* Si dangling bond (backed by two O and one Si) with Al in place of the Si near the interface of SiO2 on Si(001) (model 2), at a depth of 0.9 Å in amorphous SiO2 from interface 1: HSE06 hybrid DFT (remark: one site in one model; a metastable level; the defect moves or rebonds away from this site; the carrier is trapped on other atoms nearby; this method missed its lab check) 0/-1 trap level above the silicon valence band edge 0.99 eV
* interstitial H near the interfaces of the HfO2/SiO2 stack on Si(110), 1.8 Å into the amorphous SiO2 from interface 1, the upper (110) face of Si against SiO2, bonded to 1 O at charge +1, bonded to 1 Hf + 1 Si at charge -1: HISS (remark: one site in one model; one charge is only metastable; the H stays a proton, with its electrons on the stack's own atoms; the same calculation in HSE06 missed its lab check) +1/0 trap level above the silicon valence band edge 1.54 eV